Computed values

## (100)-oriented tetragonal ordered Mg$_{0.2}$Hg$_{0.8}$Te surface (I-4m2), 9.2 Å thick
DFT (PBE) results
ionization energy: 5.1 eV

## orthorhombic N2 Ta1 V1 (Pmm2)
DFT (PBEsol) results
electronic density of states near the Fermi level (within about 0.4 eV): 0.141 states/eV per atom

## tetragonal ordered W$_{0.5}$Mo$_{0.5}$Si$_{2}$ (P4/mmm), neutral silicon on the molybdenum site, 24-atom supercell, referenced to the pure elements
DFT (r2SCAN) results
remark: doubtful: it includes the strain energy of another functional's geometry
formation energy: 6.1 eV

## NaLuO2 (I41/amd), (001) surface, 7.5 Å film
DFT (PBE) results
remark: doubtful
shortest interatomic contact: 2.069 Å

## (110)-oriented rock-salt BaS surface (Fm-3m), 9.1 Å thick
PBE+D3(BJ) results
ionization energy: 3.9 eV
lab value: BaS (cubic, Fm-3m): ionisation energy 4.9 eV (298 K, photoelectric threshold)

## (100)-oriented θ-Al$_{2}$O$_{3}$ surface, 22.9 Å thick
revPBE+D3(BJ) results
ionization energy: 6.8 eV

## tetragonal As1 In2 N1 (P-4m2), neutral arsenic vacancy defect, 32-atom supercell
DFT (PBEsol) results
avg. 1NN radial relaxation around the defect (+ outward, − inward): -0.313 Å
largest displacement magnitude among host-lattice atoms: 0.492 Å

## Mo1 S1 Se1, neutral molybdenum on the selenium site in a sheet, 36-atom supercell
DFT (PBEsol) results
geometric thickness (center to center of the outermost atoms): 3.502 Å
avg. 1NN radial relaxation around the defect (+ outward, − inward): 0.019 Å
largest displacement magnitude among host-lattice atoms: 0.157 Å